{"compound": "YbGdCu4", "space_group": "I-4m2", "method": "PBEsol", "remark": "doubtful: the reference from which the result counts may be unsound", "energy of mixing from YbCu2 and GdCu2 in the Fd-3m structure [meV/atom]": -8.070}
{"compound": "Cu8GdYb3", "space_group": "P-4m2", "method": "r²SCAN", "remark": "doubtful: the reference from which the result counts may be unsound", "energy of mixing from YbCu2 and GdCu2 in the Fd-3m structure [meV/atom]": 0.842}